NbMoIr₂Co₄ (C2), 2 + 2 superlattice
functional: SevenNet-0 (machine-learned potential)
cell volume per atom: 13.1 Å^3/atom